First-principles data

Q: What does r²SCAN give for an O atom (bonded to 1 In and 2 Ga at 1.86 to 2.12 Å) in melt-quenched amorphous InGaZnO4 (quench rate 3 K/ps) (melt-quench model no. 3, without defects) (remark: such values missed their lab check; a learned potential made the glass)?
A: The quadrupole coupling C_Q of ¹⁷O is 4.91 MHz and the field-gradient asymmetry η is 0.62.